First-principles data

NaWO3 (C2/m) / r²SCAN / density: 7.16 g/cm³ / energy above competing phases: 40 meV/atom / cohesive energy: 5.77 eV/atom / states at Fermi level: 0.15 per eV per atom
As2 Mg4 Te3 Zn2 (R-3m) / r²SCAN+rVV10 / volume: 22.6 Å³ per atom
TiNb4S4 (titanium niobium sulfide) (P-1) / r²SCAN / net moment: 0.00 μB per atom
Ca1 Hf6 Li18 Mg2 N24 Zr6 (P-3m1) / r²SCAN / shear modulus: 127 GPa / Young's modulus: 298 GPa
Y6Ni23 intermetallic (P3m1), (10-11) facet / r²SCAN / surface energy: 1.87 J/m²
TaNi12Ge3 (P4/mmm) / r²SCAN / density: 10.15 g/cm³ / energy above competing phases: 0 meV/atom / cohesive energy: 4.98 eV/atom / states at Fermi level: 0.22 per eV per atom
Ti4NiCd2 intermetallic (I4/mmm) / r²SCAN (remark: the magnetic order is undecided) / largest atomic moment: 0.31 μB / magnetisation: 0.00 T / size of the spin polarisation at Fermi level: 0.00 % / lead of parallel spins over the best other order: -4 meV per magnetic atom
Li3Cu(C5H4O3N2)(C6H4O3N)2(C7H4O3)·4H2O (P1) / r²SCAN+D4 / volume: 9.3 Å³ per atom